Simulation summary

Formula & Symmetry & Case & Method & Remark & Surface energy σ [J/m^2] \\
\hline
(110)-oriented WIr2Al surface & P4/mmm, No. 123 & slab thickness = 4.0 Å & SCAN+rVV10 & doubtful: it includes the strain energy of another functional's geometry & 3.42 \\
(001)-oriented Pd2Ni surface & I4/mmm, No. 139 & slab thickness = 5.4 Å & MEAM (force field) & - & 1.65 \\
(001)-oriented Ta2WGe6 surface & C222, No. 21 & slab thickness = 6.7 Å & MACE-MPA-0 (machine-learned potential) & - & 1.44 \\
(100)-oriented Fr2AgAuCl6 surface & I4/mmm, No. 139 & slab thickness = 10.9 Å & HISS & doubtful: it includes the strain energy of another functional's geometry & 0.10 \\